First-principles data

1. reconstructed amorphous Si3N4 with NH2 and NH, plus 3.4 HCl per nm², recoil ejection of NH3 from the surface, kick along the outward normal to the group NH3 as a whole, which has 1 N-Si bond to the surface and whose N lies 2.00 Å below the highest atom, 1.16 nm² cell at 0 K: r2SCAN molecular dynamics (remark: not checked against measurements; may be off, as the trajectory didn't conserve energy well; a learned potential made the glass; the threshold for a recoil of one of its atoms alone could be quite different) energy threshold for recoil-induced ejection (E_thr) 4.18 eV, minimum recoil energy for ejection over the removal energy at frozen geometry 1.17
2. 2D MoS2 (one layer) with added Cl at 8.6 nm⁻², recoil ejection of MoCl5 from the surface, kick along the outward normal to the group MoCl5 as a whole, which has 1 Mo-S bond to the surface and whose Mo lies 1.66 Å below the highest atom, 1.40 nm² cell at 0 K: r2SCAN molecular dynamics (remark: not checked against measurements; the threshold for a recoil of one of its atoms alone could be quite different) energy threshold for recoil-induced ejection (E_thr) 1.20 eV, minimum recoil energy for ejection over the removal energy at frozen geometry 0.67
3. H-modified W(110) (1.2 H nm⁻² added to the bare surface), recoil ejection of WH from the surface, kick along the outward normal to the group WH as a whole with ligands that it shared with its neighbours, which has 10 W-W and 2 H-W bonds to the surface and whose W lies 1.10 Å below the highest atom, 0.85 nm² cell at 0 K: r2SCAN molecular dynamics (remark: this method missed its lab check on differences between elements' cohesive energies) threshold recoil energy (at which the W leaves as W) 10.5 eV
4. initially bare TiN(111), ending in Ti, then modified (N replaced by 3 Cl: 1.1 per nm²), recoil ejection of Cl from the surface, kick along the outward normal to the Cl atom, which has 3 Cl-Ti bonds to the surface and is outermost, 0.93 nm² cell at 0 K: r2SCAN molecular dynamics (remark: not checked against measurements) energy threshold for recoil-induced ejection (E_thr) 5.23 eV, minimum recoil energy for ejection over the removal energy at frozen geometry 1.04